{"formula": "additional H2O unit in noncrystalline InGaZnO4 (present as the molecule or as two hydroxyl species)", "case": "at a site beside a void where it rests at charge 0 as two hydroxyls, with O bonded to Ga at 1.87 Å, In at 2.23 Å, and O bonded to Zn at 1.99 Å, In at 2.12 Å", "xc": "HSE06 (relaxed in HSE06)", "remark": "a learned potential made the glass; not checked against measurements, and a related check on crystals missed; one site in one model", "dissociation energy ΔE_diss (intact molecule → two hydroxyls) [eV]": -0.21}
{"formula": "one absorbed water molecule (undissociated or split into a hydroxyl pair) in an amorphous oxide with cation ratio In:Ga:Zn = 3:2:1", "case": "at a site beside a void where it rests at charge 0 as two hydroxyls, with O bonded to Ga at 1.88 Å, In at 2.24 Å, and O bonded to Ga at 1.98 Å, In at 2.19 Å, In at 2.37 Å", "xc": "HSE06 (relaxed in HSE06)", "remark": "a learned potential made the glass; not checked against measurements, and a related check on crystals missed; one site in one model", "dissociation energy ΔE_diss (intact molecule → two hydroxyls) [eV]": -0.83}
{"formula": "one added water molecule (whole or as two hydroxyls) in amorphous In-Ga-Zn oxide (In:Ga:Zn = 2:3:1)", "case": "at a site beside a void where it rests at charge 0 as two hydroxyls, with O bonded to Ga at 1.93 Å, In at 2.21 Å, and O bonded to Zn at 2.04 Å, In at 2.19 Å", "xc": "HISS", "remark": "a learned potential made the glass; not checked against measurements, and a related check on crystals missed; one site in one model", "dissociation energy ΔE_diss (intact molecule → two hydroxyls) [eV]": -1.07}
{"formula": "one absorbed water molecule (undissociated or split into a hydroxyl pair) in an amorphous oxide with cation ratio In:Ga:Zn = 1:1:2", "case": "at a site beside a void where it rests at charge 0 as two hydroxyls, with O bonded to Ga at 1.89 Å, Zn at 2.05 Å, and O bonded to Ga at 1.91 Å, In at 2.11 Å", "xc": "DD-PBE0", "remark": "a learned potential made the glass; not checked against measurements, and a related check on crystals missed; one site in one model; includes a lasting rearrangement of the glass", "dissociation energy ΔE_diss (intact molecule → two hydroxyls) [eV]": -0.26}